DFT results

At the LC-ωPBE level, Mg<sub>2</sub>GeSe<sub>4</sub> in Fd-3m (+0.75% biaxial strain in the (001) plane) shows a cell volume per atom of 22.1 Å³ per atom.